r2SCAN+rVV10 predicts that the reaction Si-O + NH3 → Si-NH2 + H-O of one molecule with one Si-O bond in amorphous SiO_x network with stoichiometry x = 1.5 (represented by Si$_{44}$O$_{66}$) (TS structure for a 1.61 Å scissile bond chosen as representative, where the attacked silicon has 4 O ligands and the leaving oxygen binds 2 Si at 165° to the bond) (remark: the glass is a bond-switching model) has an imaginary frequency ν‡ with the rest of the glass network frozen of 174 1/cm, a Si···O separation of the attacked centre and the leaving atom of 2.51 Å, a distance between the attacked Si and the N of the molecule of 1.83 Å, a separation between the incoming molecule's N and the transferred H of 1.06 Å and a separation between the departing oxygen and the hydrogen being transferred of 1.59 Å.